Computed values

Within HSE06, lutetium stannate (Lu2Sn2O7) (C2/m) is found to have a transverse speed of sound in a polycrystal of 2.476 km/s and an elastic Debye temperature of 332.1 K.
Ca2Al2Se5 (P-3m1) (ε_biax = +1% in the (0001) plane) was studied in HISS, where its computed band gap equals 2.10 eV.
Within rMS-RPBEl, Fe2GaB2 (Cmmm) is found to have a net moment of 0.59 μB/atom.
Ga2FeAsS3 (Cm) was studied in SevenNet-0 (machine-learned potential) (remark: not the ground state), where its volume equals 23.1 Å³/atom.
Within HSE03, Nb2CSi (Imm2) (remark: doubtful: the cells may differ in a second way, such as a distortion that only some of them made, so their differences needn't come from the stated change) is found to have a density of states within about 0.2 eV of the Fermi level of 0.180 states/eV per atom and a mean Fermi velocity of 3.109 10⁵ m/s.
Within GGA-PBEsol, Y6In2GaP3 (C2/m) (ε_biax = -0.5% in the (010) plane) is found to have a lowest optical phonon at the zone centre (negative if imaginary) of 51.21 cm⁻¹.
Within LDA, Ba2SrNa (Pmmm) (at the lattice parameters of Ba2SrCa) is found to have a density of states within about 0.2 eV of the Fermi level of 1.157 states/eV per atom and a mean Fermi velocity of 2.884 10⁵ m/s.
Ca5Sb2OTe (P4/mmm) was studied in r²SCAN, where its energy of formation equals -1.86 eV/atom.
NiMnCr4Se8 (F-43m) was studied in r²SCAN (remark: doubtful), where its density equals 5.479 g/cm³, its mean distance to the nearest neighbour equals 2.455 Å, its lattice constant a equals 10.49 Å and its mean distance from the Ni site to its 4 nearest neighbours equals 2.385 Å.
Y2CoRu3P4 (C222) was studied in r²SCAN, where its volume equals 15.1 Å³/atom.
CuO (P42/mmc) (+2.4% uniaxial strain along [001], other dimensions held) was studied in r²SCAN, where its phonon-limited resistivity at 300 K equals 34.5 μΩ cm.
Hg3CdSe4 (R3m) (on the lattice of Hg3ZnSe4) was studied in GGA-PBEsol, where its lowest optical phonon at the zone centre (negative if imaginary) equals 14.81 cm⁻¹.